Computed values

With rMS-RPBEl, we obtain for BaSr$_{2}$AlO$_{4}$F [I4/mcm] (-1.6% isotropic strain within the (110) plane) a calculated E$_{gap}$ of 4.9 eV.

With PET-OMAD-S (machine-learned potential), we obtain for ordered ScAs$_{0.5}$Sb$_{0.5}$ [R$\bar{3}$m] (+0.75% isotropic strain within the (10$\bar{1}$0) plane) a strain-induced change in total energy of 0.884 meV atom⁻¹ and a mean in-plane stress σ$_{∥}$ (positive = tensile) of 0.884 GPa.